Computed values

At the r²SCAN level, YCo2P2 in P4/nmm shows an absorption of a small sphere in water (400 to 700 nm) of 16 μm²/μm³ and an absorption of a small sphere in water (700 to 1350 nm) of 7.9 μm²/μm³.
According to r²SCAN, Ru4AlGe3 in P4/mmm has an absorption of a small sphere in water (400 to 700 nm) of 12 μm²/μm³ and an absorption of a small sphere in water (700 to 1350 nm) of 9.7 μm²/μm³.
At the r²SCAN level, VMoCr2 in F-43m shows an absorption of a small sphere in water (400 to 700 nm) of 7.5 μm²/μm³ and an absorption of a small sphere in water (700 to 1350 nm) of 4.3 μm²/μm³.
At the r²SCAN level, Zn5Ga in Cmmm shows an absorption of a small sphere in water (400 to 700 nm) of 6.0 μm²/μm³ and an absorption of a small sphere in water (700 to 1350 nm) of 0.36 μm²/μm³.
According to r²SCAN, SrAgZnGa2 in I-4m2 has an absorption of a small sphere in water (400 to 700 nm) of 21 μm²/μm³ and an absorption of a small sphere in water (700 to 1350 nm) of 6.3 μm²/μm³.
At the r²SCAN level, GdRh5 in P6/mmm shows an absorption of a small sphere in water (400 to 700 nm) of 12 μm²/μm³ and an absorption of a small sphere in water (700 to 1350 nm) of 3.1 μm²/μm³.
According to r²SCAN, Ti6V7 in R-3m has an absorption of a small sphere in water (400 to 700 nm) of 11 μm²/μm³ and an absorption of a small sphere in water (700 to 1350 nm) of 3.9 μm²/μm³.
At the r²SCAN level, Sc2RhAg in Fm-3m shows an absorption of a small sphere in water (400 to 700 nm) of 22 μm²/μm³ and an absorption of a small sphere in water (700 to 1350 nm) of 8.8 μm²/μm³.
At the r²SCAN level, Zr5In in P-62m shows an absorption of a small sphere in water (400 to 700 nm) of 14 μm²/μm³ and an absorption of a small sphere in water (700 to 1350 nm) of 3.6 μm²/μm³.
At the r²SCAN level, Zr2Pt in Pnma shows an absorption of a small sphere in water (400 to 700 nm) of 14 μm²/μm³ and an absorption of a small sphere in water (700 to 1350 nm) of 4.8 μm²/μm³.
According to r²SCAN, PuRu3C in Pm-3m has an absorption of a small sphere in water (400 to 700 nm) of 9.9 μm²/μm³ and an absorption of a small sphere in water (700 to 1350 nm) of 5.3 μm²/μm³.
At the r²SCAN level, W3Ru in Pm-3n shows an absorption of a small sphere in water (400 to 700 nm) of 8.7 μm²/μm³ and an absorption of a small sphere in water (700 to 1350 nm) of 3.5 μm²/μm³.
According to r²SCAN, Pt4Zn4Ga3 in Immm has an absorption of a small sphere in water (400 to 700 nm) of 17 μm²/μm³ and an absorption of a small sphere in water (700 to 1350 nm) of 6.1 μm²/μm³.
According to r²SCAN, YPtAg in P-1 has an absorption of a small sphere in water (400 to 700 nm) of 17 μm²/μm³ and an absorption of a small sphere in water (700 to 1350 nm) of 7.0 μm²/μm³.
At the r²SCAN level, Pd5Ag2Au2 in P-1 shows an absorption of a small sphere in water (400 to 700 nm) of 19 μm²/μm³ and an absorption of a small sphere in water (700 to 1350 nm) of 4.8 μm²/μm³.
According to r²SCAN, MgCu3Au4 in Pmma has an absorption of a small sphere in water (400 to 700 nm) of 26 μm²/μm³ and an absorption of a small sphere in water (700 to 1350 nm) of 1.5 μm²/μm³.